{"formula": "Cr-Pt compound CrPt7", "sg": "Fm-3m", "xc": "DFT-LDA", "remark": "doubtful: it includes the strain energy of another functional's geometry", "enthalpy of formation [eV per atom]": -0.08}
{"formula": "Ir-Rh-Ni compound IrRh2Ni5", "sg": "I4/mmm", "xc": "r2SCAN meta-GGA", "enthalpy of formation [eV per atom]": 0.03}
{"formula": "ZrSn2PtSe8", "sg": "C2", "xc": "r2SCAN+rVV10", "enthalpy of formation [eV per atom]": -0.68}
{"formula": "Y6PbGeC2", "sg": "Fm-3m", "xc": "SCAN", "remark": "doubtful: it includes the strain energy of another functional's geometry", "enthalpy of formation [eV per atom]": -0.74}
{"formula": "HfZrI3BrCl2", "sg": "P1", "xc": "DFT-LDA", "remark": "doubtful: it includes the strain energy of another functional's geometry", "enthalpy of formation [eV per atom]": -1.69}
{"formula": "Sc-Fe-Ru compound Sc10FeRu", "sg": "P-1", "xc": "DFT-LDA", "remark": "doubtful: it includes the strain energy of another functional's geometry", "enthalpy of formation [eV per atom]": -0.12}
{"formula": "WSnS2Te2", "sg": "Cm", "xc": "r2SCAN+rVV10", "enthalpy of formation [eV per atom]": -0.17}
{"formula": "ReMoVSe5Te", "sg": "Cm", "xc": "OFR2", "remark": "doubtful: it includes the strain energy of another functional's geometry", "enthalpy of formation [eV per atom]": -0.57}
{"formula": "Nb-Cr-Ru compound Nb2CrRu", "sg": "P4/mmm", "xc": "MACE-MPA-0 (machine-learned potential)", "enthalpy of formation [eV per atom]": -0.16}
{"formula": "Hf-Zr-Cu compound Hf5ZrCu10", "sg": "I4mm", "xc": "r2SCAN meta-GGA", "enthalpy of formation [eV per atom]": -0.12}
{"formula": "Ir2Sb2SeS", "sg": "P2_1", "xc": "r2SCAN meta-GGA", "enthalpy of formation [eV per atom]": -0.57}
{"formula": "NdCuGa3", "sg": "I4mm", "xc": "SevenNet-0 (machine-learned potential)", "enthalpy of formation [eV per atom]": -0.53}